Calculated properties

Within r2SCAN+rVV10, WO₃ (P2₁/c) (partner: Pd(001), face: (1 0 0)) is found to have a DFT (r2SCAN+rVV10) work of adhesion to the palladium (001) surface of 0.93 J m-2, a wetting ratio W_ad/2γ with Pd(001) (r²SCAN+rVV10) of 0.22 and an interface energy with Pd(001) (r2SCAN+rVV10) of 2.42 J m-2.